Computed values

We ran DFT (r2SCAN) on Ag5AsS5 (space group #12) and found that its average interband ε₂ between 800 and 2500 nm is 14. We ran DFT (r2SCAN) on KH3P2O6 (space group #14) and found that its C44 is 8.2 GPa, its C55 is 9.1 GPa, its C66 is 11.9 GPa, its C15 is 2.0 GPa, its C25 is 0.9 GPa and its C35 is 0.6 GPa. When Sr4IrZn3 (space group Pmm2) is calculated with DFT (r2SCAN), the (ρλ)_max (worst transport axis) is 62.4 ×10⁻¹⁶ Ω m². When Zr2Co3 (space group #71) is calculated with DFT (r2SCAN), the (ρλ)_max (worst transport axis) is 23.1 ×10⁻¹⁶ Ω m².